Simulation summary

clean surface of HfO2 in the amorphous phase, surface Hf atom (bonded to 5 O, and to Cl of the adsorbate; 1.9 Å below the adsorbate-free surface's top heavy atom) beside reacted HfCl4 (split into Cl3Hf (on Hf and O) and Cl (on Hf)), coverage 0.84 per nm²
functional: r2SCAN+rVV10
remark: one small patch, and a learned potential made the glass; other products may be lower
minimum bond distance r_min(Hf–O): 1.99 angstrom
longest Hf-O bond distance: 2.24 angstrom
Hf–Cl bond length to the adsorbate: 2.39 angstrom